Simulation summary

When a sulfur-for-oxygen substitution (6-fold site) in BaLaFeNbO6 (space group I-4) (1 in 24) is calculated with GGA-PBEsol, the D(E) averaged from about 0.4 eV below to about 0.4 eV above EF is 0.302 states/eV per atom, the spin polarisation of the electronic states near the Fermi level is -97.83 %, the total spin moment per cell is 16 μ_B and the maximum local spin moment is 3.524 μ_B.
We ran HSE on GaAlBAs3(100) surface (space group Imm2) (11.3 Å film) and found that its surface energy per unit area is 0.69 J/m².